crystal; space group; system; method; result
CaTiH₅; Imma, #74; -; HISS; max. atomic spin moment ms 0.652 μ_B
LaV₂O₆; C2/m, #12; -; PBEsol; max. atomic spin moment ms 0.495 μ_B
CsYMnCl6; P312; -; BEEF-vdW; max. atomic spin moment ms 4.495 μ_B
CdCr₂GeO₆; R3, #146; -; PBEsol+SOC; "max. atomic spin moment ms 2.836 μ_B; maximum on-site orbital magnetic moment (absolute value) 0.033 μ_B"
RbLiRhF6; P312; -; LDA; max. atomic spin moment ms 0.677 μ_B
SrMnIn₃; Pm3̄m, #221; [001] axis strained uniaxially by -1%; PBEsol; "max. atomic spin moment ms 2.290 μ_B; strain energy per atom 1.327 meV/atom; axial stress under uniaxial loading (tensile positive) -1.535 GPa"
GdF3; P63/mmc; -; PBEsol+U+D3(BJ)-ATM; max. atomic spin moment ms 6.857 μ_B
CsGdSeS; P2/m, #10; -; LDA+U+SOC; "max. atomic spin moment ms 6.834 μ_B; maximum on-site orbital magnetic moment (absolute value) 0.013 μ_B"
Ba₂UMnS₆; Fm3̄m, #225; [110] axis strained uniaxially by +1.5%; r2SCAN+SOC; "max. atomic spin moment ms 4.003 μ_B; maximum on-site orbital magnetic moment (absolute value) 0.426 μ_B"
CrGaB₂O₆; R3̄, #148; ↑↑↓ spin order; HSE06; "max. atomic spin moment ms 2.885 μ_B; relative energy (ferromagnetic start = 0) 0.333 meV per Cr atom"
Pd₇Ni₃; C2/m, #12; -; r2SCAN; max. atomic spin moment ms 1.013 μ_B
MgVO3; Cmcm; -1% biaxial strain in the (010) plane; rSCAN; "max. atomic spin moment ms 1.018 μ_B; median optical transition energy E_med 7.289 eV"
MnMoIr₆; P6̄m2, #187; ↑↑↓ spin order; r2SCAN; max. atomic spin moment ms 3.670 μ_B
Tl₃V₂CrO₆; C2/m, #12; -; r2SCAN; max. atomic spin moment ms 2.920 μ_B
YUO₄; I4₁/amd, #141; -; r2SCAN; max. atomic spin moment ms 0.938 μ_B
KCdCrBr₆; P312, #149; -; HLE17; max. atomic spin moment ms 3.356 μ_B